Task: estimate the DFT-PBE result for the (001) surface of alpha-NaVO3 [C2/c] (11.1 Å film) (remark: doubtful: it includes the strain energy of another functional's geometry).
Answer: surface formation energy 0.47 J/m²

Q: What does DFT (r2SCAN) give for ordered AgAl0.5Ga0.5Se2 [No. 82]?
A: The E_f is -0.64 eV/atom.